First-principles data

With RPBE, we obtain for the S-doped Σ3 (111)[1-10] coherent twin grain boundary of fcc Ir (segregant areal density 1.3 nm^-2) (remark: the same calculation in r2SCAN missed its lab check) a segregation energy from its most stable site in bulk Ir (negative if bound) (most stable site) of -0.19 eV.